Formula	Symmetry	System	Functional	Remark	Result
initially bare TiN(100), after adding 8.4 O per nm²	-	one impact of a neutral 25 eV Ar atom, impinging normally, impact parameters 1.91 Å (O, 0.2 Å above the top) and 0.89 Å (N, 2.0 Å below the top), slab 0 K, at the peak-force instant for the projectile	r2SCAN	not checked against measurements; one trajectory, not a mean	E<sub>pot</sub> − E<sub>pot</sub>(slab at rest, projectile at ∞) 14.59 eV
a-In–Ga–Zn–O with cation ratio In:Ga:Zn = 5:1:6	-	O atom (bonded to 1 In and 3 Zn at 1.95 to 2.29 Å), pristine structure from quench run 5	HSE06 on r2SCAN geometries	such values missed their lab check; a learned potential made the glass	C_Q(¹⁷O) 4.00 MHz
a-In–Ga–Zn–O with cation ratio In:Ga:Zn = 1:4:1	-	Ga atom (neighbours O at 1.89, 1.91, 1.99 and 2.06 Å; H at 1.58 Å; nearest metal In at 2.99 Å; 1.58 Å from the defect) at an O vacancy holding one H (charge -1; as H on metal; the missing O was bonded to 2 Ga; nearest metals Ga at 1.9 Å, Ga at 2.3 Å, Zn at 2.6 Å, Ga at 2.9 Å and Zn at 3.0 Å)	HSE06 ΔSCF on r2SCAN geometries	not checked against measurements; a learned potential made the glass; metals trap two of the electrons, and in HSE06 such forms are almost never as stable as charge +1; without the cell's charged background, about 0.2 eV higher per unit of positive charge	Ga 2p core-level shift (CLS) from the mean Ga binding energy in the pristine film -0.18 eV
IrO2	P42/mnm	Bi on O's site, rich limits set by the pure elements or spontaneous vacancies, ignoring other compounds	r2SCAN	not checked against measurements	dissolution energy of Bi from bulk Bi (Ir-rich) 7.61 eV; dissolution energy of Bi from bulk Bi (O-rich) 9.04 eV
a-In–Ga–Zn–O with cation ratio In:Ga:Zn = 5:1:3	-	O atom (bonded to 3 In; 3.20 Å from the defect) at interstitial H (charge +1; as a hydroxyl; nearest metals In at 2.6 Å, In at 2.6 Å, In at 2.7 Å, In at 2.7 Å and In at 2.8 Å)	r2SCAN	such values missed their lab check; a learned potential made the glass	C_Q(¹⁷O) 5.21 MHz; quadrupole asymmetry parameter η 0.34
thermal ALD of Mo on Mo(111) from Mo(CO)6, then O2, then H2	-	doses: 10 Pa for 2 s then 100 Pa for 10 s then 100 Pa for 10 s, with 5 s purges	a mean-field microkinetic model on rev-vdW-DF2 (worse than guessing on published processes)	this model missed its lab check; the model has no sink for the precursor's carbon, so any that stays limits growth; saturation is unsure, as dense layers rebuild the surface; self-limited growth, with solid MoO2 favoured	net number of Mo atoms deposited per unit area per cycle at 100 °C 3.2 atoms/nm²
α-Al2O3	R-3c	Mg on Al's site next to Zr on Al's site, charge -1, spin 1/2, about C1 symmetry, nucleus: O with 2 Al at 1.78 to 1.89 Å, 1 Mg at 1.98 Å and 1 Zr at 2.15 Å, 2.15 Å from the atom with the most spin	PBEsol on HSE06 geometries	-	¹⁷O Fermi contact term -6.09 MHz; electron–nuclear dipolar coupling constant T for ¹⁷O (A∥ = A<sub>iso</sub> + 2T) -3.51 MHz; ¹⁷O quadrupolar coupling constant C<sub>Q</sub> 1.87 MHz; local spin population from Voronoi analysis 0.040 electrons
cubic InP	No. 216	(P<sub>In</sub>–V<sub>In</sub>) defect complex, charge 0, spin 1/2, about Cs symmetry, nucleus: P with 3 In at 2.51 to 2.53 Å, 3.92 Å from the atom with the most spin, mean of 2 alike	DD-PBE0 on HSE06 geometries	a lower, rearranged state exists; the isotropic part lacks core polarization	isotropic ³¹P hyperfine coupling constant 81.6 MHz; dipolar ³¹P hyperfine coupling T (A∥ = A<sub>iso</sub> + 2T) 8.48 MHz
cubic SrTiO3 (Pm-3m) with Hf on 6.25% of the Ti sites (1.0×10²¹ cm⁻³)	-	periodic array of neutral dopants, at the undoped r2SCAN lattice, no spin-orbit coupling	TASK on r2SCAN geometries	not checked against measurements; forms that distort the whole host were lower	calculated lowest unoccupied minus highest occupied band energy in the doped supercell over the k-point set 2.769 eV
monoclinic (P21/c) Hf0.75Zr0.25O2 with Ca on 6.25% of the cation sites and compensating vacancies on 3.12% of the O sites	-	stress-free, one quasi-random Hf23Zr7Ca2O62 cell	LDA	not checked against measurements	calculated VBM–CBM gap (counting any defect levels) 3.67 eV
hexagonal MoC	No. 187	Ag<sub>Mo</sub>, rich limits from the elemental reference phases or the onset of spontaneous vacancy formation, neglecting secondary compound phases	PBEsol on r2SCAN geometries	not checked against measurements	dissolution energy of Ag from bulk Ag (Mo-rich) 5.08 eV; dissolution energy of Ag from bulk Ag (C-rich) 4.63 eV
α-cristobalite SiO2(101) with 4.9 single silanols per nm²	-	C atom (in C6H8Ir; bonded to 2 H and 2 C; one of 2 alike) of the adsorbed product of the step O-H* + Ir(MeCp)(chd) → O-Ir(chd)* + MeCpH (chd = 1,3-cyclohexadiene), coverage 0.61 per nm²	r2SCAN ΔSCF on r2SCAN+rVV10 geometries	not checked against measurements; the product may have lower forms	core-level C 1s binding-energy shift (relative to C bonded to 2 H and 2 C in gaseous Ir(MeCp)(chd)) 0.51 eV; initial-state part of the C 1s shift (relative to C bonded to 2 H and 2 C in gaseous Ir(MeCp)(chd)) 0.99 eV; final-state (screening) part of the C 1s shift (relative to C bonded to 2 H and 2 C in gaseous Ir(MeCp)(chd)) -0.48 eV
a-In-Ga-O (cation ratio In:Ga = 1:2)	-	O atom (neighbours Ga at 1.95 Å (which has 5 O), In at 2.14 Å (5 O), In at 2.23 Å (6 O)), melt-quench model no. 5, without defects, 1 eV smearing, energy calibration from the experimental ZnO peak position	r2SCAN with half a core hole	not checked against measurements; a learned potential made the glass	O K-edge σ<sub>abs</sub> at peak 1 of 2 1.01 Mb; σ<sub>peak</sub> (O K-edge, 2nd of 2 peaks) 1.08 Mb
beta-Ga<sub>2</sub>O<sub>3</sub>	-	(Be<sub>Ga</sub>–Li<sub>Ga</sub>) defect complex, charge 0, spin 1/2, on the Ga site with 4 O at a mean 1.84 Å and the Ga site with 4 O at a mean 1.84 Å, about C1 symmetry, nucleus: O with 2 Ga at 1.87 to 1.96 Å and 1 Li at 1.93 Å, with the most spin	PBEsol on HSE06 geometries	-	¹⁷O Fermi contact term -46.5 MHz; electron–nuclear dipolar coupling constant T for ¹⁷O (A∥ = A<sub>iso</sub> + 2T) -81.5 MHz; ¹⁷O quadrupolar coupling constant C<sub>Q</sub> -5.86 MHz; local spin population from Voronoi analysis 0.527 electrons
aqueous cleavage of the Si-C bond of SiF3-CH2SiH3 (a cluster model of SiC or SiCO) by F⁻ with NH4⁺	-	extra explicit H2O: 3, etchant: 1 mol/L, preassociated, mechanism: associative, path: alternative to lowest found	ωB97M-V/C-PCM//B3LYP-D4	this method missed its lab check; rough, as a constrained structure stands in for a saddle	Gibbs free energy of activation ΔG‡ at 25 °C for the greatest climb from the reactants or any previously reached minimum 141.5 kJ/mol
aqueous conversion of [HgBr(H2O)4]⁺ (distorted square pyramidal, singlet) to [HgBr(H2O)3]⁺ (tetrahedral, singlet)	-	liquid water as the balancing species	LC-ωPBE-D3(BJ)/SMD//B3LYP-D4 with no outer waters	not checked against measurements	change in standard Gibbs free energy at 25 °C -1.6 kJ/mol